Computed values

A neutral Se-on-Ti antisite in TiSnSe4 (space group P3m1) (24-atom cell) was studied in DFT (LDA), where its calculated widest gap near the Fermi level equals 0.247 eV and its calculated gap between filled and empty levels equals 0.247 eV.
HfZrS4 (space group P2/m) was studied in r2SCAN+D3(BJ), where its calculated widest gap near the Fermi level equals 1.213 eV and its calculated gap between filled and empty levels equals 1.213 eV.
Within DFT-HSE06, orthorhombic sodium iron trifluoride (NaFeF₃) (space group Cmcm) (remark: doubtful) is found to have a calculated widest gap near the Fermi level of 3.404 eV.
Within SCAN, trigonal hafnium(IV) selenide (HfSe₂) (space group P3̄m1) (biaxially strained by -1% in the (0001) plane) is found to have a calculated widest gap near the Fermi level of 0.414 eV and a calculated gap between filled and empty levels of 0.414 eV. When unstrained HfSe2 (P-3m1) is measured, the band gap is 1.1 eV.
Within RPBE, a 2D sheet of moly disulfide (MoS₂) is found to have a calculated widest gap near the Fermi level of 1.671 eV and a calculated gap between filled and empty levels of 1.671 eV.
spinel magnesium thiochromite was studied in LAK, where its calculated widest gap near the Fermi level equals 1.917 eV and its calculated gap between filled and empty levels equals 1.917 eV.
Within DFT-r2SCAN, a Na atom occupying a K lattice site in O3-potassium chromium disulfide (on 1 of 7 sublattice sites) is found to have a calculated widest gap near the Fermi level of 1.730 eV and a calculated gap between filled and empty levels of 1.730 eV.
rhombohedral ordered Mg₀.₅Zn₀.₅SiO₃ (space group R3) was studied in mBJ, where its calculated widest gap near the Fermi level equals 6.267 eV and its calculated gap between filled and empty levels equals 6.267 eV.
triclinic silicon(IV) oxide (SiO₂) (space group P1) was studied in DFT-PBEsol, where its calculated widest gap near the Fermi level equals 5.666 eV and its calculated gap between filled and empty levels equals 5.666 eV. Measurements on SiO2 (quartz, P3121) find a band gap of 9.0 eV (approximate).
Within DFT-r2SCAN, a Se atom occupying an As lattice site (site 4 of 4) in triclinic ordered Ga₀.₅Al₀.₅As (space group P1) (on 1 of 16 sublattice sites) is found to have a calculated widest gap near the Fermi level of 1.471 eV and a calculated gap between filled and empty levels of 0.000 eV.
Lu2CdSe4 (space group Fd-3m) was studied in DFT-PBE, where its calculated widest gap near the Fermi level equals 0.583 eV and its calculated gap between filled and empty levels equals 0.583 eV.
Within DFT-PBE, MgCdZn4O6 (space group R3) is found to have a calculated widest gap near the Fermi level of 0.976 eV and a calculated gap between filled and empty levels of 0.976 eV.
Within DFT-PBEsol, a Pb atom occupying a Sb lattice site in a sheet of BiSbTe₃ (on 1 of 4 sublattice sites) is found to have a calculated widest gap near the Fermi level of 0.760 eV and a calculated gap between filled and empty levels of 0.000 eV.
Within DFT (LDA), As substituting for Se in Ga2SeS (space group P-6m2) (1 in 8) (remark: doubtful) is found to have a calculated widest gap near the Fermi level of 0.216 eV.
Within DFT-PBE, a Pb atom occupying a Li lattice site in cubic sodium lithium aluminum hydride Na₂LiAlH₆ (space group Fm3̄m) (on 1 of 4 sublattice sites) is found to have a calculated widest gap near the Fermi level of 1.488 eV and a calculated gap between filled and empty levels of 0.000 eV.
N substituting for O in calcite CaCO3 (space group R-3c) (1 in 24) was studied in HSE06@PBE, where its calculated widest gap near the Fermi level equals 3.481 eV, its calculated gap between filled and empty levels equals 3.447 eV, its net spin moment of the cell equals 1 μB and its largest spin moment on one atom equals 0.284 μB.
Within r2SCAN+rVV10, Cd substituting for In (site 2 of 3) in In5P4As (space group I-4m2) (10% Cd) is found to have a calculated widest gap near the Fermi level of 0.605 eV and a calculated gap between filled and empty levels of 0.000 eV.
Within r2SCAN+rVV10, neutral antisite Se on the S sublattice (site 4 of 6) in monoclinic ordered MoS₁.₅Te₀.₂₅Se₀.₂₅ (space group Cm) (24 atoms per supercell) is found to have a calculated widest gap near the Fermi level of 0.670 eV and a calculated gap between filled and empty levels of 0.670 eV.
Within PBE+D3(BJ), trigonal indium gallium aluminum nitride InGa₃Al₂N₆ (space group P3m1) is found to have a calculated widest gap near the Fermi level of 0.928 eV and a calculated gap between filled and empty levels of 0.928 eV.
Within DFT-PBE, a neutral interstitial H atom in orthorhombic Ga₂ZnS₂Se₂ (space group Cmm2) (28 atoms per supercell) is found to have a calculated widest gap near the Fermi level of 1.444 eV and a calculated gap between filled and empty levels of 0.000 eV.
A neutral native Ba interstitial in rhombohedral ordered Ba₀.₅Sr₀.₅TiO₃ (space group R3m) (30 atoms per supercell) was studied in RPBE, where its calculated widest gap near the Fermi level equals 1.976 eV and its calculated gap between filled and empty levels equals 0.000 eV. In the lab, Ba0.5Sr0.5TiO3 (alloy, Pm-3m) shows an optical gap of 3.96 eV (film).
Within DFT-PBE, Se substituting for Cl (next to 1 Sc) in NaScCl4 (space group Pbcn) (1 in 16) is found to have a calculated widest gap near the Fermi level of 1.898 eV and a calculated gap between filled and empty levels of 0.569 eV.
Neutral antisite W on the Mo sublattice in a sheet of tungsten molybdenum sulfide WMo₂S₆ (36 atoms per supercell) was studied in DFT-HSE06, where its calculated widest gap near the Fermi level equals 2.344 eV and its calculated gap between filled and empty levels equals 2.344 eV.
Within DFT (LDA), a Pb atom occupying an Al lattice site in cubic aluminium nitride (AlN) (space group Fm3̄m) (on 1 of 27 sublattice sites) is found to have a calculated widest gap near the Fermi level of 2.161 eV and a calculated gap between filled and empty levels of 0.000 eV. As measured, undoped AlN (2H, P63mc) has a band gap of 6.2 eV (300 K).